First-principles data

GGA-PBE predicts that rhombohedral Ba$_3$IrMn$_2$O$_9$ [R3m] (remark: doubtful) has a density of states within about 0.4 eV of the Fermi energy of 0.303 states/eV per atom and a spin polarization around the Fermi energy of -44.58 %.

r²SCAN gives monoclinic ordered Hf$_{0.125}$Ti$_{0.875}$Si [Cm] (-2.4% axial strain in the [010] direction) a density of states within about 0.4 eV of the Fermi energy of 0.367 states/eV per atom, an E$_{strained}$ − E$_{unstrained}$ of 6.450 meV per atom and a tension-positive uniaxial stress of -5.399 GPa.

r²SCAN+D3(BJ) predicts that monoclinic MoReS$_4$ [C2/m] (-2% axial strain in the [001] direction) has a density of states within about 0.4 eV of the Fermi energy of 0.419 states/eV per atom, an E$_{strained}$ − E$_{unstrained}$ of 3.422 meV per atom and a tension-positive uniaxial stress of -3.111 GPa.

DFT-LDA predicts that tetragonal SnZnS$_2$ [P4mm] (under 2 GPa pressure) (remark: doubtful) has a density of states within about 0.4 eV of the Fermi energy of 0.216 states/eV per atom.

GGA-PBE gives orthorhombic C$_5$Ge$_2$Si$_5$ [Pmm2] a density of states within about 0.4 eV of the Fermi energy of 0.214 states/eV per atom.

DFT-LDA predicts that orthorhombic ZrNb$_5$N$_6$ [Cmmm] has a density of states within about 0.4 eV of the Fermi energy of 0.457 states/eV per atom.

GGA-PBE gives tetragonal TiNbCuRuAl$_4$ [P$\bar{4}$m2] (+3% axial strain in the [100] direction) a density of states within about 0.4 eV of the Fermi energy of 0.650 states/eV per atom, an E$_{strained}$ − E$_{unstrained}$ of 4.563 meV per atom and a tension-positive uniaxial stress of 3.341 GPa.

GGA-PBE predicts that Mn3NiCu2Al6 [P2/m] (at 1.5 GPa) has a density of states within about 0.4 eV of the Fermi energy of 0.458 states/eV per atom, a spin polarization around the Fermi energy of -17.11 % and a maximum spin magnetic moment on a single atom of 2.124 Bohr magnetons.